Calculated properties

According to HSE06@PBE, Al5GaP2As3Sb (Cm) has a calculated band gap of 1.6 eV.